{"compound": "CaV₃O₅", "space_group": "Cmcm, no. 63", "method": "r2SCAN", "compression modulus [GPa]": 179}
{"compound": "Pd₂PtBi", "space_group": "Pmma, no. 51", "method": "r2SCAN+rVV10", "compression modulus [GPa]": 159}